According to r²SCAN+SOC, a (010)-oriented Pd6ZnIn5 surface (space group C2/m, no. 12) (20.5 Å film) has a workfunction of 4.52 eV.